Simulation summary

rhombohedral Sb4Se3 (R-3m), +3% (0001) biaxial strain by r2SCAN+D3(BJ) => energy relative to the unstrained cell 11.94 meV/atom, mean in-plane stress, positive in tension 2.228 GPa
tetragonal Tl2SeCl4Br2 (I4/mmm), -1.5% (001) biaxial strain by r²SCAN => energy relative to the unstrained cell 1.470 meV/atom, mean in-plane stress, positive in tension -0.489 GPa